DFT results

crystal	system	method	remark	result
CHCHCCO(ads) → CHCHC(ads) + CO(ads) on Ru(10-15)	-	harmonic transition-state theory on RPBE//rev-vdW-DF2	-	log₁₀ of the forward rate constant k_f (s⁻¹) at 200 °C 9.7; log₁₀ of the forward rate constant k_f (s⁻¹) at 300 °C 10.5; log₁₀ of the forward rate constant k_f (s⁻¹) at 400 °C 11.0; log10(k_rev/s⁻¹) at 300 °C, per site at unit coverages 0.4
SiF4(a) → SiF3(a) + F(a) on the Mo(321) surface with a preadsorbed silicon density of 16.2 atoms/nm²	in-plane cell area 1.11 nm²	harmonic transition-state theory on optB88-vdW//rev-vdW-DF2	the same calculation in rev-vdW-DF2 missed its lab check on clean surfaces' barriers	log₁₀ of the forward rate constant k_f (s⁻¹) at 200 °C -0.3; log₁₀ of the forward rate constant k_f (s⁻¹) at 300 °C 1.8; log₁₀ of the forward rate constant k_f (s⁻¹) at 400 °C 3.3; log10 of the probability of reaction per surface impingement from the gas at 300 °C -10.4